Calculated properties

compound & case & method & remark & polaron self-trapping energy [eV] \\
\hline
trigonal selenium & self-trapped hole polaron & r²SCAN+rVV10 & no self-trapped carrier was found & 0.00 \\